Calculated properties

At the hybrid DFT (HSE06) level, Pb2Sn2HgS5 (space group Cm) (+1.5% biaxial strain in the (001) plane) shows a calculated Eg (direct) of 1.102 eV, a total energy per atom referenced to zero strain of 1.855 meV atom⁻¹ and a ⟨σ∥⟩ (tension positive) of 0.768 GPa.